* elementary step SiF3CH3* → CH3* + SiF3* on NiSi(111) with mixed Ni/Si termination: rev-vdW-DF2 C-Si bond length in the transition state (breaking bond) 2.08 Å, imaginary frequency of the transition state (magnitude, rigid slab) 208 cm-1, net Bader charge of the adsorbate at the transition state -0.31 e, zero-point energy correction to the forward activation energy -0.04 eV